Calculated properties

formula	symmetry	theory	remark	result
CsMoH3	Pm-3m	PBEsol	without LO-TO splitting	highest phonon wavenumber at q = 0 (without LO–TO splitting) 757 cm^-1
Mg3CdS3Se	Amm2	PBE	-	lowest optical phonon frequency at Γ (imaginary shown as negative) 50.08 cm^-1